aqueous Sc-O scission with HF as the etching species (Sc(OH)2(H2O)-OSc(OH)2(H2O) cluster for Sc2O3), 3 further explicit waters, etchant at 1 mol/L, a path on which the metal first binds the new group by ωB97M-V/SMD//B3LYP-D4 (remark: this method missed its lab check; the metal has fewer neighbors than in many solids, so may react far more easily than its film; the metal may hold too few waters; ωB97M-V's barriers on metals are below measured ones; forms with a further bridge, which can be much lower, were left out) → Gibbs energy of activation at 25 °C taken as the largest increase from the reactants or any preceding minimum 54.7 kJ/mol, common logarithm of the transition-state theory (TST) rate per bond per second in 1 molar etchant at 25 °C 3.2
aqueous cleavage of the Si-N bond of Si(NH2)2(OH)-NHSiH3 (a cluster model of silicon nitride) by HO2⁻ (keeping its O-O bond), 3 further explicit waters, etchant at 1 mol/L, an alternative to the lowest path found, associative path by LC-ωPBE-D3(BJ)/SMD//B3LYP-D4 (remark: this method missed its lab check; ωB97M-V's Si-N barriers are far below those from measured etch rates) → Gibbs energy of activation at 25 °C taken as the largest increase from the reactants or any preceding minimum 47.5 kJ/mol
aqueous Si-O scission with HF as the etching species (Si(OH)3-OSi(OSiH3)3 cluster for SiO2), 3 further explicit waters, etchant at 1 mol/L, associative path by r2SCAN-D4/SMD//B3LYP-D4 (remark: this method missed its lab check) → Gibbs energy of activation at 25 °C taken as the largest increase from the reactants or any preceding minimum 53.3 kJ/mol, common logarithm of the transition-state theory (TST) rate per bond per second in 1 molar etchant at 25 °C 3.5
aqueous reaction of HCl with Si(NHSiH3)2F–NHSiH3 (a molecular model of silicon nitride) to cleave the Si–N linkage, 3 further explicit waters, etchant at 1 mol/L, its parts already together, associative path by ωB97M-V/SMD//B3LYP-D4 (remark: this method missed its lab check; ωB97M-V's Si-N barriers are far below those from measured etch rates) → largest free energy barrier at 25 °C measured from the reactants or any preceding on- or off-pathway minimum 85.7 kJ/mol, common logarithm of the transition-state theory (TST) rate per bond per second with 1 molar pre-associated etchant at 25 °C -2.2
breaking of the Si-O bond in a cluster model of SiO2, Si(OSiH3)F2-OSiH3, by HF with H3O⁺ participation in the aqueous phase, 3 further explicit waters, etchant at 1 mol/L, its parts already together, associative path by LC-ωPBE-D3(BJ)/SMD//B3LYP-D4 (remark: this method missed its lab check) → Gibbs energy of activation at 25 °C taken as the largest increase from the reactants or any preceding minimum 53.2 kJ/mol, common logarithm of the transition-state theory (TST) rate per bond per second with 1 molar pre-associated etchant at 25 °C 3.5
aqueous cleavage of the Si-O bond of SiF3-OGe(OH)3 (a cluster model of SiGe's oxide) by water (helped by H3PO4), 3 further explicit waters, etchant at 1 mol/L, an alternative to the lowest path found, associative path by LC-ωPBE-D3(BJ)/SMD//B3LYP-D4 (remark: this method missed its lab check) → Gibbs energy of activation at 25 °C taken as the largest increase from the reactants or any preceding minimum 49.1 kJ/mol
aqueous cleavage of the As-O bond of As(OH)2-OAs(OH)2 (a cluster model of the native oxide of a III-V compound of As) by H2O2 (keeping its O-O bond), 3 further explicit waters, etchant at 1 mol/L, direct path with no adduct by PBE0-D3(BJ)/SMD//B3LYP-D4 (remark: this method missed its lab check; a lower path may exist) → Gibbs energy of activation at 25 °C taken as the largest increase from the reactants or any preceding minimum 79.5 kJ/mol, common logarithm of the transition-state theory (TST) rate per bond per second in 1 molar etchant at 25 °C -1.1
aqueous cleavage of the Sn-O bond of Sn(OH)3-OZn(OH)(H2O)2 (a cluster model of an oxide of In, Ga, Zn or Sn, such as IGZO or ITO) by acid hydrolysis with H3O⁺, 3 further explicit waters, etchant at 1 mol/L, hydrolysis by ωB97M-V/SMD//B3LYP-D4 (remark: this method missed its lab check; the metal has fewer neighbors than in many solids, so may react far more easily than its film; the metal may hold too few waters; ωB97M-V's barriers on metals are below measured ones; forms with a further bridge, which can be much lower, were left out) → Gibbs energy of activation at 25 °C taken as the largest increase from the reactants or any preceding minimum 76.1 kJ/mol, common logarithm of the transition-state theory (TST) rate per bond per second in 1 molar etchant at 25 °C -0.5
water-induced Si-C bond scission in the Si(OH)3-C(SiH3)3 cluster model of SiC or SiCO in aqueous solution, 3 further explicit waters, in pure water, an alternative to the lowest path found, associative path by LC-ωPBE-D3(BJ)/SMD//B3LYP-D4 (remark: this method missed its lab check) → Gibbs energy of activation at 25 °C taken as the largest increase from the reactants or any preceding minimum 135.1 kJ/mol
aqueous cleavage of the Si-O bond of Si(CH(CH3)2)(OH)2-OSiH3 (a cluster model of a low-k film or a silane's monolayer) by F⁻, 3 further explicit waters, etchant at 1 mol/L, associative path by PBE0-D3(BJ)/SMD//B3LYP-D4 (remark: this method missed its lab check) → Gibbs energy of activation at 25 °C taken as the largest increase from the reactants or any preceding minimum 76.1 kJ/mol, common logarithm of the transition-state theory (TST) rate per bond per second in 1 molar etchant at 25 °C -0.5
acid hydrolysis of the Si–N bond in the SiBN cluster model Si(OH)3-NHBH2 by aqueous H3O⁺, 3 further explicit waters, etchant at 1 mol/L, associative path by r2SCAN-D4/SMD//B3LYP-D4 (remark: this method missed its lab check; probably too high, as the hydronium must stay beside the bond; ωB97M-V's Si-N barriers are far below those from measured etch rates) → Gibbs energy of activation at 25 °C taken as the largest increase from the reactants or any preceding minimum 92.6 kJ/mol, common logarithm of the transition-state theory (TST) rate per bond per second in 1 molar etchant at 25 °C -3.4
Si–H bond-breaking reaction of Si(OH)3-H with water in the aqueous phase, 3 further explicit waters, in pure water, an alternative to the lowest path found, associative path by LC-ωPBE-D3(BJ)/SMD//B3LYP-D4 (remark: this method missed its lab check) → Gibbs energy of activation at 25 °C taken as the largest increase from the reactants or any preceding minimum 107.8 kJ/mol
aqueous-phase reaction in which the HO2⁻ anion oxidizes the Si-H bond of a Si(SiH3)(OH)2-H cluster used to model silicon, 3 further explicit waters, etchant at 1 mol/L, multistep oxidation by LC-ωPBE-D3(BJ)/SMD//B3LYP-D4 (remark: this method missed its lab check) → Gibbs energy of activation at 25 °C taken as the largest increase from the reactants or any preceding minimum 85.9 kJ/mol, common logarithm of the transition-state theory (TST) rate per bond per second in 1 molar etchant at 25 °C -2.3
acid hydrolysis of the Si–O bond in the SiO2 cluster model Si(OH)2F-OSiH3 by aqueous H3O⁺, 6 further explicit waters, etchant at 1 mol/L, associative path by ωB97M-V/C-PCM//B3LYP-D4 (remark: this method missed its lab check; probably too high, as the hydronium must stay beside the bond) → Gibbs energy of activation at 25 °C taken as the largest increase from the reactants or any preceding minimum 79.6 kJ/mol, common logarithm of the transition-state theory (TST) rate per bond per second in 1 molar etchant at 25 °C -1.2
the aqueous cleavage of the Si-N bond of Si(CH3)(OH)2-NHSiH3 (a cluster model of SiCN) by water (helped by H3PO4), 3 further explicit waters, etchant at 1 mol/L, associative path by ωB97M-V/C-PCM//B3LYP-D4 (remark: this method missed its lab check; ωB97M-V's Si-N barriers are far below those from measured etch rates) → Gibbs energy of activation at 25 °C taken as the largest increase from the reactants or any preceding minimum 48.7 kJ/mol, common logarithm of the transition-state theory (TST) rate per bond per second in 1 molar etchant at 25 °C 4.3
NH3-assisted hydrolysis of the Si–C bond in Si(OSiH3)3-CH3 (a low-k organosilicate cluster model) in aqueous solution, 3 further explicit waters, etchant at 1 mol/L, associative path by LC-ωPBE-D3(BJ)/SMD//B3LYP-D4 (remark: this method missed its lab check) → Gibbs energy of activation at 25 °C taken as the largest increase from the reactants or any preceding minimum 175.6 kJ/mol, common logarithm of the transition-state theory (TST) rate per bond per second in 1 molar etchant at 25 °C -18.0
the aqueous cleavage of the Si-N bond of SiF3-N(SiH3)2 (a cluster model of silicon nitride) by water (helped by NH4⁺), 3 further explicit waters, etchant at 1 mol/L, associative path by PBE0-D3(BJ)/SMD//B3LYP-D4 (remark: this method missed its lab check; ωB97M-V's Si-N barriers are far below those from measured etch rates) → Gibbs energy of activation at 25 °C taken as the largest increase from the reactants or any preceding minimum 43.8 kJ/mol, common logarithm of the transition-state theory (TST) rate per bond per second in 1 molar etchant at 25 °C 5.1
Si-Si scission by OH⁻(aq) (Si model cluster: Si(SiH3)2F-SiH3), 3 further explicit waters, etchant at 1 mol/L, associative path by ωB97M-V/SMD//B3LYP-D4 (remark: this method missed its lab check; rough, as its top isn't a saddle) → Gibbs energy of activation at 25 °C taken as the largest increase from the reactants or any preceding minimum 26.2 kJ/mol, common logarithm of the transition-state theory (TST) rate per bond per second in 1 molar etchant at 25 °C 8.2
acidic Ge–N hydrolysis of Ge(OH)3-NHGe(OH)3 (oxidized Ge nitride surface cluster) with H3O⁺(aq), 3 further explicit waters, etchant at 1 mol/L, associative path by PBE0-D3(BJ)/SMD//B3LYP-D4 (remark: this method missed its lab check; a lower path may exist) → Gibbs energy of activation at 25 °C taken as the largest increase from the reactants or any preceding minimum 36.0 kJ/mol, common logarithm of the transition-state theory (TST) rate per bond per second in 1 molar etchant at 25 °C 6.5
aqueous cleavage of the Ti-N bond of Ti(OOH)(OH)2-NHTi(OH)3 (a cluster model of titanium nitride in peroxide) by HF2⁻, 3 further explicit waters, etchant at 1 mol/L, a path on which the metal first binds the new group by ωB97M-V/C-PCM//B3LYP-D4 (remark: this method missed its lab check; the metal has fewer neighbors than in many solids, so may react far more easily than its film; the metal may hold too few waters; ωB97M-V's barriers on metals are below measured ones; forms with a further bridge, which can be much lower, were left out) → Gibbs energy of activation at 25 °C taken as the largest increase from the reactants or any preceding minimum 21.5 kJ/mol, common logarithm of the transition-state theory (TST) rate per bond per second in 1 molar etchant at 25 °C 9.0
neutral Si–N hydrolysis of Si(NH2)(OH)2-NH2 (Si3N4 cluster model) in water, 3 further explicit waters, in pure water, associative path by ωB97M-V/C-PCM//B3LYP-D4 (remark: this method missed its lab check; ωB97M-V's Si-N barriers are far below those from measured etch rates) → Gibbs energy of activation at 25 °C taken as the largest increase from the reactants or any preceding minimum 62.4 kJ/mol, log₁₀(k_TST/s⁻¹) per bond (pure H₂O, 25 °C) 1.9
aqueous cleavage of the Sn-O bond of Sn(OH)3-OIn(OH)2(H2O) (a cluster model of an oxide of In, Ga, Zn or Sn, such as IGZO or ITO) by oxalic acid, 3 further explicit waters, etchant at 1 mol/L, a path on which the metal first binds the new group by LC-ωPBE-D3(BJ)/SMD//B3LYP-D4 (remark: this method missed its lab check; the metal has fewer neighbors than in many solids, so may react far more easily than its film; the metal may hold too few waters; ωB97M-V's barriers on metals are below measured ones; forms with a further bridge, which can be much lower, were left out) → Gibbs energy of activation at 25 °C taken as the largest increase from the reactants or any preceding minimum 70.8 kJ/mol, common logarithm of the transition-state theory (TST) rate per bond per second in 1 molar etchant at 25 °C 0.4
reaction in water in which peracetic acid oxidizes the Si–Si bond of Si(OH)3–SiH3 (a molecular model of silicon), 3 further explicit waters, etchant at 1 mol/L, multistep oxidation by PBE0-D3(BJ)/SMD//B3LYP-D4 (remark: this method missed its lab check) → Gibbs energy of activation at 25 °C taken as the largest increase from the reactants or any preceding minimum 82.4 kJ/mol, common logarithm of the transition-state theory (TST) rate per bond per second in 1 molar etchant at 25 °C -1.6
the aqueous cleavage of the In-O bond of [In(OH)3-OSi(OH)3]⁻ (a cluster model of a silicate of In) by H2O2 (keeping its O-O bond), 3 further explicit waters, etchant at 1 mol/L, a path on which the metal first binds the new group by LC-ωPBE-D3(BJ)/SMD//B3LYP-D4 (remark: this method missed its lab check; the metal has fewer neighbors than in many solids, so may react far more easily than its film; the metal may hold too few waters; ωB97M-V's barriers on metals are below measured ones; forms with a further bridge, which can be much lower, were left out) → Gibbs energy of activation at 25 °C taken as the largest increase from the reactants or any preceding minimum 36.0 kJ/mol, common logarithm of the transition-state theory (TST) rate per bond per second in 1 molar etchant at 25 °C 6.5
the aqueous cleavage of the Si-O bond of SiF3-OSiH3 (a cluster model of SiO2) by F⁻, 3 further explicit waters, etchant at 1 mol/L, an alternative to the lowest path found, associative path by DLPNO-CCSD(T)/CBS//B3LYP-D4 plus ωB97M-V/SMD solvation (remark: this method missed its lab check; rough, as a constrained structure stands in for a saddle) → Gibbs energy of activation at 25 °C taken as the largest increase from the reactants or any preceding minimum 56.2 kJ/mol
the aqueous cleavage of the Si-N bond of SiF2-NH in the ring SiF2NH(SiH2NH)2 (a cluster model of silicon nitride) by water, 3 further explicit waters, in pure water, an alternative to the lowest path found, associative path by PBE0-D3(BJ)/SMD//B3LYP-D4 (remark: this method missed its lab check; ωB97M-V's Si-N barriers are far below those from measured etch rates) → Gibbs energy of activation at 25 °C taken as the largest increase from the reactants or any preceding minimum 57.2 kJ/mol
the aqueous cleavage of the Ge-S bond of Ge(OH)3-SGeH3 (a cluster model of sulfur-passivated germanium) by H2O2 (keeping its O-O bond), 3 further explicit waters, etchant at 1 mol/L, an alternative to the lowest path found, associative path by LC-ωPBE-D3(BJ)/SMD//B3LYP-D4 (remark: this method missed its lab check) → Gibbs energy of activation at 25 °C taken as the largest increase from the reactants or any preceding minimum 110.7 kJ/mol
aqueous Ge-O scission with HCl as the etching species (GeF3-OGe(OH)3 cluster for GeO2), 3 further explicit waters, etchant at 1 mol/L, its parts already together, associative path by LC-ωPBE-D3(BJ)/SMD//B3LYP-D4 (remark: this method missed its lab check) → Gibbs energy of activation at 25 °C taken as the largest increase from the reactants or any preceding minimum 23.1 kJ/mol, common logarithm of the transition-state theory (TST) rate per bond per second with 1 molar pre-associated etchant at 25 °C 8.7
H2F3⁻-induced Ge–Ge cleavage of GeH2(GeH3)-GeH3 in water (cluster model for Ge), 3 further explicit waters, etchant at 1 mol/L, direct path with no adduct by ωB97M-V/C-PCM//B3LYP-D4 (remark: this method missed its lab check; ωB97M-V's barriers for Ge and SiGe are far above those from measured etch rates) → Gibbs energy of activation at 25 °C taken as the largest increase from the reactants or any preceding minimum 167.5 kJ/mol, common logarithm of the transition-state theory (TST) rate per bond per second in 1 molar etchant at 25 °C -16.6
aqueous-phase Si–O bond scission in the SiO2 cluster model SiF3-OSiH3 by HF in the presence of H3PO4, 3 further explicit waters, etchant at 1 mol/L, its parts already together, associative path by LC-ωPBE-D3(BJ)/SMD//B3LYP-D4 (remark: this method missed its lab check) → Gibbs energy of activation at 25 °C taken as the largest increase from the reactants or any preceding minimum 39.6 kJ/mol, common logarithm of the transition-state theory (TST) rate per bond per second with 1 molar pre-associated etchant at 25 °C 5.8
Si–Si bond breaking by H3PO4 attack on Si(SiH3)(OH)2-SiH3 in water (cluster model for Si), 3 further explicit waters, etchant at 1 mol/L, an alternative to the lowest path found, associative path by ωB97M-V/C-PCM//B3LYP-D4 (remark: this method missed its lab check) → Gibbs energy of activation at 25 °C taken as the largest increase from the reactants or any preceding minimum 95.0 kJ/mol
the aqueous cleavage of the Si-N bond of Si(NHSiH3)2(OH)-NHSiH3 (a cluster model of silicon nitride) by water (helped by H3PO4), 3 further explicit waters, etchant at 1 mol/L, associative path by PBE0-D3(BJ)/SMD//B3LYP-D4 (remark: this method missed its lab check; ωB97M-V's Si-N barriers are far below those from measured etch rates) → Gibbs energy of activation at 25 °C taken as the largest increase from the reactants or any preceding minimum 56.4 kJ/mol, common logarithm of the transition-state theory (TST) rate per bond per second in 1 molar etchant at 25 °C 2.9